DFT results

(2×1)-reconstructed Si$_{0.5}$Ge$_{0.5}$(100) surface with every dimer atom capped by a single H, after adsorbing 6.5 × 10¹⁴ O atoms/cm², 1.23 nm² cell
functional: r2SCAN+rVV10
remark: a rebuilt layer, which a real surface needn't reach; one random arrangement of the alloy
Q$_{Bader}$ (mean, before modification) of surface Ge that ends up bonded to 1 added O: 0.14 e
avg. Bader partial charge, surface Ge carrying 1 added O, after modification: 0.82 e
mean length of the intact back bonds to Ge, Si before the modification (surface Ge bonded to 1 O of the added atoms): 2.421 Å
mean length of the intact back bonds to Ge, Si after the modification (surface Ge bonded to 1 O of the added atoms): 2.384 Å

aminated monoclinic HfO2(001), with 3.8 bridging NH2 and 3.8 bridging OH per nm², after replacing 2.8 NH2 per nm² by Br, 1.05 nm² cell
functional: r2SCAN+rVV10
remark: the starting surface has a lower form
Q$_{Bader}$ (mean, before modification) of surface Hf that ends up bonded to 1 added Br: 2.66 e
avg. Bader partial charge, surface Hf carrying 1 added Br, after modification: 2.64 e
mean interatomic distance, prior to modification, along the Hf–O back bonds that stay intact, for surface Hf binding 1 added Br: 2.086 angstrom
average backbond length to O after the modification for surface Hf bound to 1 of the added Br (intact backbonds only): 2.099 angstrom

restructured a-Al$_{2}$O$_{3}$ with OH groups after adsorption of 0.9 HF molecules per nm², 1.11 nm² cell
functional: r2SCAN+rVV10
remark: a rebuilt layer, which a real surface needn't reach; one patch of a glass that a learned potential made
Q$_{Bader}$ (mean, before modification) of surface Al that ends up bonded to 1 added F: 2.57 e
avg. Bader partial charge, surface Al carrying 1 added F, after modification: 2.59 e
mean interatomic distance, prior to modification, along the Al–O back bonds that stay intact, for surface Al binding 1 added F: 1.834 angstrom
average backbond length to O after the modification for surface Al bound to 1 of the added F (intact backbonds only): 1.801 angstrom

AlN(10-10), with one F on each top Al and one H on each top N, after adsorbing 6.5 HF per nm², 0.93 nm² cell
functional: r2SCAN+rVV10
remark: a rebuilt layer, which a real surface needn't reach
mean Bader charge on the unmodified surface, lifted N bonded to 2 added H: -2.09 e
mean Bader charge after the modification, lifted surface N bonded to 2 H of the added atoms: -1.24 e
average pre-modification N–Al bond distance over the unbroken backbonds of lifted surface N coordinated to 2 added H: 1.893 angstrom
average length of the intact N–Al back bonds after surface modification (lifted surface N bonded to 2 added H): 2.034 angstrom

clean Ru(0001) surface after uptake of 15.9 F atoms/nm², 0.76 nm² cell
functional: r2SCAN+rVV10
Q$_{Bader}$ (mean, before modification) of surface Ru that ends up bonded to 3 added F: -0.06 e
avg. Bader partial charge, surface Ru carrying 3 added F, after modification: 0.57 e
avg. Ru-Ru back bond length, surface before modification, intact bonds, surface Ru with 3 added F: 2.656 angstrom
average backbond length to Ru after the modification for surface Ru bound to 3 of the added F (intact backbonds only): 2.654 angstrom

hydroxylated rutile SnO2(110), with 4.7 terminal OH and 4.7 bridging OH per nm², after replacing 7.0 OH per nm² by Cl, 1.29 nm² cell
functional: r2SCAN+rVV10
remark: sensitive to the slab's thickness
Q$_{Bader}$ (mean, before modification) of surface Sn that ends up bonded to 1 added Cl: 2.61 e
avg. Bader partial charge, surface Sn carrying 1 added Cl, after modification: 2.54 e
mean interatomic distance, prior to modification, along the Sn–O back bonds that stay intact, for surface Sn binding 1 added Cl: 2.069 angstrom
average backbond length to O after the modification for surface Sn bound to 1 of the added Cl (intact backbonds only): 2.061 angstrom

originally adsorbate-free amorphous InGaZnO$_{4}$ following oxygen-to-fluorine exchange (7.7 O removed per nm², 2 F added per O removed), 1.16 nm² cell
functional: r2SCAN+rVV10
remark: a rebuilt layer, which a real surface needn't reach; one patch of a glass that a learned potential made
Q$_{Bader}$ (mean, before modification) of surface Zn that ends up bonded to 4 added F: 1.30 e
avg. Bader partial charge, surface Zn carrying 4 added F, after modification: 1.50 e
mean interatomic distance, prior to modification, along the Zn–O back bonds that stay intact, for surface Zn binding 4 added F: 1.951 angstrom
average backbond length to O after the modification for surface Zn bound to 4 of the added F (intact backbonds only): 2.099 angstrom

initially bare Al(110), after adsorbing 17.8 S per nm², 0.90 nm² cell
functional: r2SCAN+rVV10
remark: a rebuilt layer, which a real surface needn't reach
Q$_{Bader}$ (mean, before modification) of surface Al that ends up bonded to 1 added S: 0.07 e
avg. Bader partial charge, surface Al carrying 1 added S, after modification: 0.58 e
avg. Al-Al back bond length, surface before modification, intact bonds, surface Al with 1 added S: 2.825 angstrom
average backbond length to Al after the modification for surface Al bound to 1 of the added S (intact backbonds only): 2.851 angstrom

hydroxylated α-quartz SiO$_{2}$(0001) with 9.7 geminal silanols per nm², after adsorption of 0.7 HF per nm², 1.44 nm² cell
functional: r2SCAN+rVV10
mean Bader charge on the unmodified surface, lifted O bonded to 1 added H: -1.50 e
mean Bader charge after the modification, lifted surface O bonded to 1 H of the added atoms: -1.20 e

initially bare wurtzite ZnO(10-10) after substituting 2 Cl for each of 3.0 O per nm², 1.34 nm² cell
functional: r2SCAN+rVV10
remark: a rebuilt layer, which a real surface needn't reach
Q$_{Bader}$ (mean, before modification) of surface Zn that ends up bonded to 1 added Cl: 1.27 e
avg. Bader partial charge, surface Zn carrying 1 added Cl, after modification: 1.27 e
mean interatomic distance, prior to modification, along the Zn–O back bonds that stay intact, for surface Zn binding 1 added Cl: 1.936 angstrom
average backbond length to O after the modification for surface Zn bound to 1 of the added Cl (intact backbonds only): 1.949 angstrom

initially bare Mo(110), after adsorbing 10.7 N per nm², 0.84 nm² cell
functional: r2SCAN+rVV10
remark: a rebuilt layer, which a real surface needn't reach
Q$_{Bader}$ (mean, before modification) of surface Mo that ends up bonded to 1 added N: 0.05 e
avg. Bader partial charge, surface Mo carrying 1 added N, after modification: 0.27 e
avg. Mo-Mo back bond length, surface before modification, intact bonds, surface Mo with 1 added N: 2.706 angstrom
average backbond length to Mo after the modification for surface Mo bound to 1 of the added N (intact backbonds only): 2.763 angstrom

initially clean bixbyite Y$_{2}$O$_{3}$(111) after adsorption of 9.3 HCl/nm², 1.94 nm² cell
functional: r2SCAN+rVV10
remark: a rebuilt layer, which a real surface needn't reach
mean Bader charge on the unmodified surface, lifted Y bonded to 5 added Cl: 2.19 e
mean Bader charge after the modification, lifted surface Y bonded to 5 Cl of the added atoms: 2.18 e
average pre-modification Y–O bond distance over the unbroken backbonds of lifted surface Y coordinated to 5 added Cl: 2.218 angstrom
average length of the intact Y–O back bonds after surface modification (lifted surface Y bonded to 5 added Cl): 2.357 angstrom